Within PBEsol, Os [P6_3/mmc] (+2.25% biaxial strain in the (0001) plane) is found to have a lowest optical phonon at the zone centre (negative if imaginary) of 167.0 cm⁻¹.